C at the asymmetric 31° grain boundary (-5 -3 4)/(-3 2 1) in θ-CuAl2, lowest arrangement found, 5.44 solute atoms per nm²; DFT (PBEsol) (remark: not checked against measurements; the solute changed the boundary's structure; a lower structure may exist); mean E_seg per solute atom (vs. most stable site in bulk CuAl2, negative = bound): -0.63 eV